DFT results

electron-induced dipolar dissociation (DD) of an isolated Se(SiH3) molecule into [SiH3]⁺ and Se⁻ / CCSD(T)//ωB97X-D3(BJ) (remark: not checked against measurements) / thermochemical threshold at 0 K 9.22 eV
amorphous MgAl2O4, reaction Mg-O + H2O → Mg-OH + H-O of one molecule with one Mg-O bond, at one 2.08 Å bond picked as typical, with the attacked Mg bonded to 5 O, and the leaving O to 1 Al and 3 Mg at angles of 89°, 109° and 128° to the bond / PBE0-D3(BJ) on r2SCAN+rVV10 geometries (remark: a learned potential made the glass) / theoretical E_g (Γ point, unreacted cell without the molecule) 5.84 eV / theoretical E_g(Γ) of the cell in the reactant complex 5.89 eV / theoretical gamma-point energy gap of the simulation cell at the TS geometry 6.09 eV / theoretical supercell band gap at Γ in the product state 6.03 eV